Simulation summary

Compound & Space group & System & Theory & Result \\
\hline
MoSTe & - & sheet, two layers, turned 180°, S over Mo & LDA & interlayer binding energy E$_{b}$ of the two sheets 0.247 J/m² \\
SnZrSrBaO$_{6}$ & Pmm2 & 2 + 2 superlattice & PBE & mass per unit volume 6.053 g cm⁻³; mean NN distance 2.243 Å; lattice parameter a 4.197 Å; lattice parameter b 5.897 Å; lattice parameter c 11.77 Å; average bond length from Ba to its 12 closest atoms 2.973 Å \\
NiCoFePd & Pmmm & - & PBE & formation energy per atom -0.03 eV/atom \\
NbTaSeSTe$_{2}$ & P3m1 & 2 + 2 superlattice & r²SCAN+D3(BJ) & mean atomic volume 24.0 Å³ per atom \\